perovskite praseodymium scandate, at the r²SCAN equilibrium geometry; TASK (remark: 4f levels left out); calculated least direct gap: 5.54 eV; vs experiment: band gap 4.74 eV
YAB (YAB); B3LYP; formation energy: -3.1 eV/atom
ilmenite-type cobalt titanate, geometry: r2SCAN+U; PBEsol-1/2; calculated least direct gap: 0.15 eV
monoclinic phosphorus pentaselenide (P2Se5) (P21/c), structure from r2SCAN with the rVV10 vdW correction; B3LYP (remark: it relaxed far from the starting structure); calculated band gap: 2.4 eV